DFT results

## Y2S3 (space group #62), small electron polaron
r2SCAN results
remark: no self-trapped carrier was found
self-trapping energy: 0.00 eV

## 4BS (Pb5O4(SO4)), small electron polaron
r2SCAN results
self-trapping energy: 0.16 eV
level depth from the CBM (E_CBM − E): 0.98 eV
strain energy of the distorted lattice: 0.82 eV